Simulation summary

At the GGA-PBEsol level, a Pt dopant on a C site in 3C-SiC in F-43m (+1 charge state with 1 unpaired e⁻) (remark: from a small supercell, whose images affect the defect strongly; rough, as it relaxed to another structure than r2SCAN's; that move may be an artifact of one k-point; rough, as its distortion may be an artifact of one k-point) shows a Pt–Si distance to the 3 nearest Si neighbors of 2.23 Å, a Pt–Si bond-stretching stiffness for each of the 3 Si atoms closest to Pt of 15.5 eV/Å², a 4th shortest Pt–Si interatomic distance of 2.25 Å and a Pt–Si stretching force constant for the 4th nearest Si atom of 14.3 eV/Å².